Computed values

When (110) cleavage through a layer of substitutional Ge on Si sites in Si in Fd-3m, No. 227 (Γ_Ge = 1.19 nm⁻² (1 per 4 primitive 2D cells), cell charge q = 0, cleaved between atomic planes spaced by 1.92 Å) is calculated with r2SCAN (remark: not checked against measurements), the rigid ΔW_sep per Ge atom (doped minus pure crystal) is -0.20 eV, the maximum traction under rigid separation is 25.4 GPa and the relative change in peak traction with respect to the pure crystal is -0.7 %.
We ran RPBE on rescaled r2SCAN geometries on cleavage through a sheet of Ge on Ag sites in the (111) plane of Ag in Fm-3m (3.42 Ge per nm² or 1 per 4 primitive cells of the plane, neutral cell, cut between atomic planes 2.37 Å apart) (remark: not checked against measurements) and found that its rigid ΔW_sep per Ge atom (doped minus pure crystal) is -0.20 eV, its ideal cleavage strength (rigid separation, estimated at the opening where the r2SCAN stress peaks) is 8.11 GPa and its relative change in cohesive strength vs. the pure crystal (estimated at the r2SCAN peak-stress separation) is -7.0 %.